According to TASK, a regular Si-Si bond with added F near the interface of SiO2 on Si(001) (a-SiO$_{2}$ side of interface 2, d = 0.2 Å) (remark: one site in one model; the passivant doesn't stay bonded at the defect; the same calculation in HSE06 missed its lab check) has an E$_{t}$ − E$_{v}$ (+1/-1), Si of 0.43 eV.